Computed values

formula & functional & remark & bond dissociation energy at 0 K [eV] \\
\hline
vapor-phase elimination of atomic Br from SnH3Br to give SnH3 & B2GP-PLYP-D3(BJ)//ωB97X-D3(BJ) & not checked against measurements & 3.41 \\
gas-phase dissociation Nb(OMe) → Nb + OCH3 & B2GP-PLYP-D3(BJ)//ωB97X-D3(BJ) & not checked against measurements & 4.32 \\